Simulation summary

| Formula | measured | Method | Remark | Result |
|---|---|---|---|---|
| rhombohedral Ti₅Al₂C₃ (0001)/monoclinic hafnium trisulfide (001) interface | - | r2SCAN+rVV10 with HSE06 band edges | this method failed a lab check: a barrier's change between two metals on one substrate | φ_Bn -0.0805 eV; φ_Bp 2.02 eV |
| rutile-type ruthenium dioxide (101)/monoclinic alumina (100) interface | - | r2SCAN+rVV10 with HSE06 band edges | this method failed a lab check: a barrier's change between two metals on one substrate | φ_Bn 3.88 eV; φ_Bp 2.76 eV |
| amorphous Al0.6Ho0.4O1.5 on GaN | - | r2SCAN with hybrid band edges | a learned potential made the glass; this method failed a lab check: barrier for electrons; 4f levels left out | CBO (Al₀.₆Ho₀.₄O₁.₅ relative to GaN) 2.31 eV |
| monolayer GeS on Ti(10-10) | - | r2SCAN+rVV10 with HSE06 band edges | the sheet didn't stay whole; this method failed a lab check: a barrier's change between two contacts, against spectra | φ_Bn 0.973 eV; φ_Bp 1.43 eV |
| face-centered cubic gold (100)/cubic thorium(IV) phosphide (100) interface | - | r2SCAN+rVV10 with HSE06 band edges | this method failed a lab check: a barrier's change between two metals on one substrate | φ_Bn -0.107 eV; φ_Bp 0.653 eV |
| face-centered cubic aluminum (100)/orthorhombic iron diphosphide (101) interface | - | r2SCAN+rVV10 with HSE06 band edges | this method failed a lab check: a barrier's change between two metals on one substrate | φ_Bn 0.400 eV; φ_Bp 1.21 eV |
| B2 SmRh (110)/cubic germanium telluride (110) interface | - | r2SCAN+rVV10 with HSE06 band edges | this method failed a lab check: a barrier's change between two metals on one substrate; 4f levels left out | φ_Bn 0.376 eV; φ_Bp -0.0948 eV |
| P6/mmm YSi2(10-11) on P-4m2 Si3Ge(112) [diamond structure (110)] | - | r2SCAN+rVV10 with HSE06 band edges | this method failed a lab check: a barrier's change between two metals on one substrate | φ_Bn 0.537 eV; φ_Bp 0.288 eV |
| hexagonal tantalum disulfide (0001)/orthorhombic GaO₂H (100) interface | - | r2SCAN+rVV10 with HSE06 band edges | this method failed a lab check: a barrier's change between two metals on one substrate | φ_Bn 2.93 eV; φ_Bp 2.59 eV |
| Pb(111) on In2O3(110) (bixbyite structure) | - | r2SCAN+rVV10 with HSE06 band edges | - | φ_Bn -0.232 eV |
| cubic LaNi₂ (110)/rhombohedral Ga₇Te₁₀ (01-12) interface | - | r2SCAN+rVV10 with HSE06 band edges | this method failed a lab check: a barrier's change between two metals on one substrate | φ_Bn 0.654 eV; φ_Bp 0.833 eV |
| cubic ZrIr₃ (110)/cubic cesium lead fluoride (110) interface | - | r2SCAN+rVV10 with HSE06 band edges | this method failed a lab check: a barrier's change between two metals on one substrate | φ_Bn 2.07 eV; φ_Bp 0.691 eV |
| 3C-Ag (110)/β-ZrMo₂O₈ (001) interface | - | r2SCAN+rVV10 with HSE06 band edges | this method failed a lab check: a barrier's change between two metals on one substrate | φ_Bn 0.487 eV; φ_Bp 3.84 eV |
| Au(001) on Ga2O3(0001) (corundum structure) | Au on Ga2O3 (β): Schottky barrier for electrons 1.98 eV (C-V) | r2SCAN+rVV10 with HSE06 band edges | - | φ_Bn 2.27 eV |
| Fm-3m Al(111) on R-3c InF3(0001) | - | r2SCAN+rVV10 with HSE06 band edges | this method failed a lab check: a barrier's change between two metals on one substrate | φ_Bn 0.204 eV; φ_Bp 6.23 eV |
| tungsten disilicide (110) contact to 1L-phosphorene | - | r2SCAN+rVV10 with HSE06 band edges | this method failed a lab check: a barrier's change between two contacts, against spectra | φ_Bn 0.497 eV; φ_Bp 1.02 eV |
| antifluorite diiridium phosphide (110)/double perovskite tricalcium tungstate (010) interface | - | r2SCAN+rVV10 with HSE06 band edges | this method failed a lab check: a barrier's change between two metals on one substrate | φ_Bn 1.31 eV; φ_Bp 3.31 eV |
| a-Y₀.₆Hf₀.₄O₁.₇/gallium nitride gate stack | - | r2SCAN with hybrid band edges | a learned potential made the glass; this method failed a lab check: barrier for electrons | CBO (Y₀.₆Hf₀.₄O₁.₇ relative to GaN) 1.70 eV |
| face-centered cubic aluminum (110)/orthorhombic Bi₂TeO₅ (100) interface, coincidence cell 2 | - | r2SCAN+rVV10 with HSE06 band edges | this method failed a lab check: a barrier's change between two metals on one substrate | φ_Bn 0.383 eV; φ_Bp 2.70 eV |
| P63/mmc Ru(10-10) on I4/mcm KN3(112) | - | r2SCAN+rVV10 with HSE06 band edges | this method failed a lab check: a barrier's change between two metals on one substrate | φ_Bn 2.20 eV; φ_Bp 3.32 eV |
| P63/mcm Zr5Si3(10-10) on F-43m ScPtSb(110) | - | r2SCAN+rVV10 with HSE06 band edges | this method failed a lab check: a barrier's change between two metals on one substrate | φ_Bn 0.920 eV; φ_Bp -0.143 eV |
| titanium disilicide (010) [Cmcm]/rhombohedral Ga₇Te₁₀ (01-12) interface | - | r2SCAN+rVV10 with HSE06 band edges | this method failed a lab check: a barrier's change between two metals on one substrate | φ_Bn 0.863 eV; φ_Bp 0.625 eV |
| tantalum nitride (10-10) [P-6m2]/zircon-type hafnium silicate (110) interface | - | r2SCAN+rVV10 with HSE06 band edges | this method failed a lab check: a barrier's change between two metals on one substrate | φ_Bn 3.81 eV; φ_Bp 3.48 eV |
| Fm-3m Cu(110) on C2/c Bi2Se3O10(100) | - | r2SCAN+rVV10 with HSE06 band edges | this method failed a lab check: a barrier's change between two metals on one substrate | φ_Bn 2.00 eV; φ_Bp 2.69 eV |
| P4/mmm CoPt(100) on P-4m2 InGaSb2(100) [zincblende (110)] | - | r2SCAN+rVV10 with HSE06 band edges | this method failed a lab check: a barrier's change between two metals on one substrate | φ_Bn -0.0221 eV; φ_Bp 0.135 eV |
| lutetium/cadmium selenide (10-10) interface | - | r2SCAN with HSE06 band edges | this method failed a lab check: a barrier's change between two contacts on one III–V crystal; this method failed a lab check: a barrier's change between two nitrides or other such compounds on Si or Ge | φ_Bn -0.458 eV; φ_Bp 1.87 eV |
| face-centered cubic aluminum (100)/tetragonal CZTSe (100) interface | - | r2SCAN+rVV10 with HSE06 band edges | this method failed a lab check: a barrier's change between two metals on one substrate | φ_Bn 0.197 eV; φ_Bp 0.566 eV |
| hexagonal cadmium (10-10)/monoclinic SrGa₄O₇ (100) interface | - | r2SCAN+rVV10 with HSE06 band edges | this method failed a lab check: a barrier's change between two metals on one substrate | φ_Bn 1.28 eV; φ_Bp 3.09 eV |
| 3C-Ag (111)/hexagonal lithium phosphide (0001) interface, coincidence cell 2 | - | r2SCAN+rVV10 with HSE06 band edges | this method failed a lab check: a barrier's change between two metals on one substrate | φ_Bn 0.296 eV; φ_Bp 0.989 eV |
| yttrium/zinc sulfide (110) interface | - | r2SCAN with HSE06 band edges | this method failed a lab check: a barrier's change between two contacts on one III–V crystal; this method failed a lab check: a barrier's change between two nitrides or other such compounds on Si or Ge | φ_Bn 1.10 eV; φ_Bp 2.26 eV |
| hexagonal molybdenum phosphide (10-10)/tetragonal zinc fluoride (100) interface, coincidence cell 4 | - | r2SCAN+rVV10 with HSE06 band edges | this method failed a lab check: a barrier's change between two metals on one substrate | φ_Bn 2.25 eV; φ_Bp 3.91 eV |
| cementite-type Cr₃C (010)/hexagonal cadmium selenide (10-10) interface | - | r2SCAN+rVV10 with HSE06 band edges | this method failed a lab check: a barrier's change between two metals on one substrate | φ_Bn -0.241 eV; φ_Bp 1.70 eV |